First-principles data

Calculations on Mg2AlO2(BO3) in Pbam with DFT (r2SCAN) yield a formation enthalpy of -3.02 eV per atom. Calculations on KCdP in P63/mmc (start: r²SCAN) with GW (G₀W₀@r²SCAN) yield a computed bandgap energy of 1.11 eV. With DFT (r2SCAN), we obtain for BaBr2·2H2O in P4/nmm a formation enthalpy of -1.53 eV per atom. Experimentally, BaBr2(H2O)2 (C2/c) has a formation enthalpy of -1366.1 kJ/mol (298 K). With our DFT code (PBEsol), we obtain for Ru: the Ru(0001) surface with 3 N and 2 H added, structure b0625f an energy difference ΔE with respect to the starting configuration of -1.11 eV. With our DFT code (PBEsol), we obtain for the InP(110) slab with 2 extra O, 2 extra H and 3 missing In (model 362147) an energy difference ΔE with respect to the starting configuration of 0.52 eV. Calculations on the NH-bridged Si dimer with Br on the left atom and CN on the right at +0.5% applied strain with Quantum ESPRESSO (PBE, equivalent core) yield a ΔEB(N 1s) of -1.36 eV, a ΔEB(Si 2p) of the left atom of 1.08 eV and a Si 2p binding energy shift of the right atom of 1.15 eV. Calculations on CeAc2O5 in R-3m with DFT (r2SCAN) yield an atomic volume of 16.5 A^3/atom. Calculations on interstitial H in Zr7Pd13 in C2/m with BEEF-vdW yield a binding energy for single-H insertion of 0.20 eV, a volume occupied by a single inserted H atom of 3.7 Å³ and a net spin moment change of the simulation cell after inserting one hydrogen atom of 0.00 μ_B. Calculations on the (010) surface of LuGa in Cmcm with DFT (PBE) yield a surface energy γ of 0.92 J/m^2. Calculations on chalcopyrite magnesium silicon phosphide with hybrid DFT (HSE06) yield a computed Eg^dir of 1.97 eV. In experiments on it, the band gap is 2.03 eV (chalcopyrite). With our DFT code (r²SCAN), we obtain for SnS with 10^19.25 thallium dopant atoms per cubic centimetre, synthesized at 250 °C with the anion share set to 1 a log10 hole carrier concentration (cm-3) of 19.39 and a solute supersaturation Δμ of -0.108 eV. Calculations on ZrAlSb in P4/nmm with DFT (r2SCAN) yield a formation enthalpy of -0.45 eV per atom. With hybrid DFT (HSE06), we obtain for wolframite-type indium vanadate in P2/c a computed Eg^dir of 3.05 eV. Calculations on TlAg2AuTe2 in C2/m with r²SCAN+rVV10 yield an atomic volume of 26.4 A^3/atom. Calculations on TbBi2O4Cl in P4/mmm with hybrid DFT (HSE06) (remark: 4f levels left out) yield a computed bandgap energy of 2.38 eV. With hybrid DFT (HSE06), we obtain for an isolated Nb impurity in polar HfO2 at Δμ(O) = −3.5 eV (remark: Fermi level 2 eV below the conduction edge) an energy of formation of 0.181 eV. With DFT (r2SCAN), we obtain for titanium pyroarsenate in C2 a computed bandgap energy of 3.36 eV. With DFT (r2SCAN), we obtain for PbZnVO4(OH) in Pnma a D_calc of 6.21 g/cm³, a decomposition energy ΔEd (compound minus competing phases) of -34 meV per atom and a crystal binding energy relative to isolated atoms of 4.75 eV per atom. Experiment gives it a density of 6.2 g/cm³ (descloizite). Calculations on SnSe, doped with 10^20.3 cm⁻³ Li, grown at 700 °C with anion share 1 with HSE (33% exact exchange) defect energies in mass action yield a log10 hole carrier concentration (cm-3) of 20.32, a log10 of the compensating charge density in cm⁻³ of 17.8, a solid solubility as log10(atoms/cm³) of 19.71 and a solute supersaturation Δμ of 0.202 eV. Calculations on HfCd in P4/nmm with DFT (r2SCAN) yield a computed bandgap energy of 0.00 eV. Calculations on Ruddlesden-Popper SrLa2Al2O7 with DFT (r2SCAN) yield a formation enthalpy of -3.52 eV per atom. Calculations on the (001) surface of RbBaNi4As4 in P4/mmm (another cut, no spin) with DFT (PBE) yield a surface energy γ of 0.46 J/m^2. With our DFT code (PBE), we obtain for the Os3Sn layer on the (0001) face of osmium held at 160 °C and 10000 Pa an activation energy for OH + H of 0.83 eV. Calculations on LuRe2BC in Cmcm (compare: mixture) with PBE against the same mixture yield a formation energy from competing phases (GGA-PBE) of 9 meV per atom. Calculations on RaNiSi in Pnma with DFT (r2SCAN) yield an atomic volume of 26.2 A^3/atom. Calculations on the (0 0 1) CsPdPtS3 surface in C2/m with r²SCAN+rVV10 yield a surface energy γ of 0.24 J/m^2. With VASP (PBEsol with hybrid band edges), we obtain for 4H-SiC, doped with 10^19.6 cm⁻³ Al and 10^19.8 cm⁻³ Ge, grown at 1750 °C with anion share 1 a log10 hole carrier concentration (cm-3) of 17.28, an acceptor depth of 0.354 eV and a solute supersaturation Δμ of -0.0858 eV. Calculations on the MoC/HfO2/SiO2 stack (t_HfO2 = 1.8 nm, t_SiO2 = 0.4 nm) with 1 cap-plane Sc and 3 oxygen-plane N atoms with VASP (PBE) yield a VT of 0.532 V, a log₁₀ of the gate dielectric leakage of -3.25 A/cm² and an EWF of 4.72 eV. With DFT (r2SCAN), we obtain for Cs7GdO5 in P1 a formation enthalpy of -1.63 eV per atom. With PET-MAD, we obtain for TiNb4Sn2Si in I4/mcm (temperature: 1600) an average coefficient of linear thermal expansion between 300 K and 1600 K from MD simulations using a universal machine-learning potential of 9.7 ppm/K and an α_max − α_min among the a, b and c axes (300 K to 1600 K, uMLIP-MD) of 4.7 ppm/K. Calculations on CuGaS2 (dopant: Be, doping density: 10^19.3/cm³, growth: 925 °C at anion share 1 and Cu share 1) with HSE (33% exact exchange) defect energies with mass action yield a log10 hole carrier concentration (cm-3) of 19.27 and a solute supersaturation Δμ of -0.320 eV. Calculations on Hg2InTaO6 in R-3 with hybrid DFT (HSE06) yield a computed bandgap energy of 2.57 eV.